{"formula": "Ga2MoO6", "sg": "P42/mnm", "xc": "DFT (r2SCAN)", "average electron effective mass [m₀]": 0.74}
{"formula": "Cs2F6RhTl", "sg": "Fm-3m", "xc": "DFT (r2SCAN)", "average electron effective mass [m₀]": 1.30}
{"formula": "Ba3GeO5", "sg": "P-43m", "xc": "DFT (r2SCAN)", "average electron effective mass [m₀]": 0.42}
{"formula": "Cl6Cs2HgSr", "sg": "Fm-3m", "xc": "r²SCAN+rVV10", "average electron effective mass [m₀]": 0.50}